Computed values

Crystal & Symmetry & System & Functional & Remark & E_form [eV atom⁻¹] & measured \\
\hline
Pb3Nb2O8 & R-3m & - & optB88-vdW & doubtful: it includes the strain energy of another functional's geometry & -2.19 & - \\
rhombohedral Cd2Mg5S7 & R3m & - & MACE-MPA-0 (machine-learned potential) & - & -1.19 & - \\
Sr4SbAsBr2 & I-4m2 & - & r2SCAN meta-GGA & - & -1.83 & - \\
tetragonal Co2MnNi9 & I4/mmm & I4/mmm order with 56% unlike pairs & MACE-MPA-0 (machine-learned potential) & - & -0.03 & - \\
tetragonal In3Mn4W & P4/mmm & - & DFT (PBEsol) & - & 0.20 & - \\
InCu7O4 & C2/m & - & SevenNet-l3i5 (machine-learned potential) & doubtful: it relaxed to a cell whose proportions differ from the given one's by over 8% & -0.46 & - \\
rhombohedral AlIn6N5Sb2 & R3m & - & r2SCAN meta-GGA & - & -0.08 & - \\
hexagonal PW & P63/mmc & - & r2SCAN meta-GGA & - & 0.26 & - \\
TaPd8 & I4/mmm & - & HSE06 hybrid DFT & - & -0.44 & - \\
rhombohedral AgMgPt3Si & R3m & - & r2SCAN+D3(BJ) & - & -0.62 & - \\
rhombohedral Ni2PtSi4 & R-3m & - & SCAN+rVV10 & - & -0.55 & - \\
orthorhombic B2Cr2Ni & Immm & - & DFT (PBEsol) & - & -0.44 & - \\
triclinic C26H10N4S4 & P-1 & - & r2SCAN+rVV10 & - & 0.15 & - \\
trigonal Be7HgS5Se3 & P3m1 & - & r2SCAN meta-GGA & - & -0.92 & - \\
hexagonal CuLa3Se7Sn & P63 & - & r2SCAN meta-GGA & - & -1.65 & - \\
hexagonal CuNiSr2 & P63/mmc & - & optB86b-vdW & doubtful: it includes the strain energy of another functional's geometry & -0.09 & - \\
monoclinic Si3V2Zr2 & C2/m & - & N12 & doubtful: it includes the strain energy of another functional's geometry & -0.74 & - \\
cubic NbSe2 & Pa-3 & - & HSE06+D3(BJ) & - & -0.47 & - \\
monoclinic InTeTl & C2/m & - & PET-MAD-S 1.6 (machine-learned potential) & - & -0.34 & - \\
rhombohedral PtS3Se3Zr2 & R3 & - & HSE06+D3(BJ) & doubtful: it includes the strain energy of another functional's geometry & -1.20 & - \\
tetragonal Co2FeInN & P4/mmm & - & r2SCAN meta-GGA & doubtful & 0.00 & - \\
tetragonal LuPd4 & I4/m & - & optB88-vdW & doubtful: it includes the strain energy of another functional's geometry & -0.68 & - \\
In7AlSb8 & Pmm2 & - & PET-OMAD-S (machine-learned potential) & - & 0.00 & - \\
AgCu2MnSe4 & Ama2 & - & OFR2 & doubtful: it includes the strain energy of another functional's geometry & -0.22 & - \\
orthorhombic Au2PbSe4Si & I222 & - & HSE06 hybrid DFT & - & -0.36 & - \\
orthorhombic AlCuTe2 & Pmn21 & - & SevenNet-0 (machine-learned potential) & - & -0.32 & - \\
Y2PtZnO6 & R-3 & - & DFT (PBEsol) & - & -2.28 & - \\
orthorhombic AlCoNbRu & Pmmm & - & BEEF-vdW & doubtful: it includes the strain energy of another functional's geometry & -0.40 & - \\
Ti2MoRh & Pm-3m & - & vdW-DF-cx & doubtful: it includes the strain energy of another functional's geometry & -0.54 & - \\
cubic MgPt2 & Fd-3m & - & SCAN+rVV10 & - & -0.69 & - \\
orthorhombic CTi & Cmmm & - & HSE06 hybrid DFT & - & -0.17 & CTi (Fm-3m): formation enthalpy -184.1 kJ/mol (298.15 K, oxygen bomb calorimetry) \\
tetragonal S4SnTi & P-4m2 & - & r2SCAN meta-GGA & - & -0.97 & - \\